Computed values

Task: estimate the rev-vdW-DF2 result for EtCp adsorbed on Si-terminated CoSi2(111).
Answer: shortest C–Si bond length between adsorbate and surface 1.98 Å, shortest C–Co bond length between adsorbate and surface 2.11 Å and longest carbon-carbon bond length in the adsorbate 1.53 Å